Calculated properties

Formula & Space group & Case & Method & Remark & Result \\
\hline
CrPtCuF$_{6}$ & P$\bar{3}$1c & - & r2SCAN meta-GGA & - & magnetization M 0.4 μB/atom \\
Zn$_{2}$CdMg$_{3}$O$_{6}$ & P3m1 & - & SevenNet-l3i5 (machine-learned potential) & - & B$_{0}$ 113 GPa \\
FeCoB & Ima2 & ε$_{biax}$ = +0.8% in the (001) plane & MACE-MPA-0 (machine-learned potential) & - & E(ε) − E(0) 1.671 meV/atom; mean in-plane stress σ$_{∥}$ (positive = tensile) 3.760 GPa \\
LiHTa$_{2}$O$_{6}$ & R3 & - & PBE0@PBE & - & computed bandgap energy 6.0 eV \\
Cr$_{2}$Ca$_{2}$O$_{5}$ & Pbam & ε$_{biax}$ = +1% in the (001) plane & r2SCAN meta-GGA & not the ground state & cell volume per atom 12 Å³ per atom \\
ordered Zn$_{0.75}$Hg$_{0.25}$Se$_{0.25}$S$_{0.25}$Te$_{0.5}$ & P3m1 & - & MACE-MPA-0 (machine-learned potential) & - & ΔE$_{f}$ -0.4 eV per atom \\
ordered Ta$_{0.5}$Nb$_{0.5}$P & R$\bar{3}$m & - & DFT (PBEsol) & - & computed bandgap energy 0.0 eV \\
NiCoSi$_{2}$ & P4/mmm & - & DFT (PBE) & - & lowest zone-center optical phonon frequency (negative if imaginary) 122.9 cm⁻¹ \\